Computed values

Calculations on N on As's site in cubic BAs [F-43m] (neutral) with HSE06 yield a N-B bond length (4 nearest B atoms) of 1.72 Å and a N–B stretching force constant for the 4 nearest B neighbors of 2.6 eV/Å².